Calculations on Nb2Te (space group #12) with r²SCAN yield an electronic density of states near the Fermi level (within about 0.4 eV) of 0.579 states/eV per atom.
Calculations on zinc-site cadmium (Cd_{Zn}) in AgMgZn (space group #187) (1 in 12) with PBEsol yield an electronic density of states near the Fermi level (within about 0.4 eV) of 0.263 states/eV per atom.
With PBEsol, we obtain for a neutral scandium vacancy (V_{Sc}) in Fe4GaSc (space group #216) (24-atom cell) an electronic density of states near the Fermi level (within about 0.4 eV) of 0.967 states/eV per atom, a spin polarisation of the electronic states near the Fermi level of -9.26 %, a total spin moment m_s of the cell of 26.08 μB and a highest spin moment of any atom of 1.752 μB.
Calculations on molybdenum-site rhenium (Re_{Mo}) (site 3 of 4) in Mo13Nb3 (space group #221) (1 in 26) with rev-vdW-DF2 yield an electronic density of states near the Fermi level (within about 0.4 eV) of 0.518 states/eV per atom.
Calculations on sulfur-site bromine (Br_{S}) (4-fold site) in trivanadium tetrasulfide (space group #176) (12.5% Br) with LAK yield an electronic density of states near the Fermi level (within about 0.4 eV) of 0.369 states/eV per atom.
Calculations on CaIn4Mg6 (space group #187) with r²SCAN yield an electronic density of states near the Fermi level (within about 0.4 eV) of 0.338 states/eV per atom.
With OFR2, we obtain for zirconium-site hafnium (Hf_{Zr}) (site 2 of 2) in CaN4Zr3 (space group #194) (1 in 18) an electronic density of states near the Fermi level (within about 0.4 eV) of 0.252 states/eV per atom.
With revTPSS, we obtain for CaPtSb (space group Pnma) an electronic density of states near the Fermi level (within about 0.4 eV) of 0.397 states/eV per atom.